PdPt4Fe [P4/mmm, tetragonal], (110)-oriented surface, 3.9 Å thick by HSE06 => density of states within about 0.2 eV of the Fermi level 0.501 states/eV per atom, spin polarisation near the Fermi level -32.16 %, largest spin moment on one atom 3.780 μB
BiCa [P4/mmm, tetragonal], (110)-oriented surface, 7.9 Å thick by GGA-PBEsol => work function 3.2 eV
ZnPbTe2 [P3m1, trigonal], isolated sheet, layer number N = 1 by r²SCAN => calculated band gap 1.6 eV
PdCoP [P4/nmm, tetragonal], Mn_Co center, 1 out of 8 by GGA-PBEsol => substitution energy 0.4 eV